| formula | space group | case | theory | remark | result | observed |
|---|---|---|---|---|---|---|
| Ag2GeTe3 | Cmc21 | -1.5% biaxial strain in the (100) plane | SCAN0 | - | calculated E_g 1.42 eV | unstrained Ag2GeTe3 (phase not stated): band gap 0.25 eV (electrical) |
| Ba4Zr3TiO12 | P4/mmm | at 8 GPa | HSE03 | - | calculated E_g 3.05 eV | - |
| TiMo4Ge3 | I4/mmm | - | DFT (r2SCAN) | - | electronic DOS in a window of about ±0.2 eV centered on the Fermi energy 0.772 states/eV per atom; shear modulus (VRH average) 60.69 GPa; E_VRH 164.2 GPa; c11 313.1 GPa; c12 55.55 GPa; c13 175.0 GPa | - |
| Ca2CoO3Br | P4/nmm | - | HSE06+D3(BJ) | - | calculated E_g 2.82 eV | - |
| Fe10CoNi | P-1 | - | hybrid DFT (HSE06) | - | calculated E_g 0.00 eV | - |
| Cu2GeTe3 | Imm2 | - | GAM | - | electronic DOS in a window of about ±0.2 eV centered on the Fermi energy 0.161 states/eV per atom | - |
| B2 CoGa | - | uniaxial ε_[001] = +3.6%, ε_⊥ = 0 | r2SCAN-L | - | average Fermi velocity 2.717 10⁵ m/s; E_strain 8.354 meV/atom; axial stress under uniaxial loading (tensile positive) 6.692 GPa | - |
| Sc5Ga3N8 | P2/m | - | DFT (PBEsol) | - | atomic volume 10.6 Å3/atom | - |
| Sr4Zr3O10 | I4/mmm | +3% [100] uniaxial strain | DFT-LDA | - | calculated lowest direct bandgap 3.301 eV | - |
| GdPd2Si2 | I4/mmm | uniaxial ε_[001] = -4.5%, ε_⊥ = 0 | DFT (r2SCAN) | - | total magnetic moment per atom 1.43 μB per atom | - |
| BaAu2AlSn | P4/nmm | - | PET-MAD-S 1.6 (machine-learned potential) | without LO-TO splitting | ω_max(Γ) 268 cm⁻¹ | - |
| SrBi2S4 | Cmcm | - | DFT (r2SCAN) | - | calculated E_g 1.31 eV | - |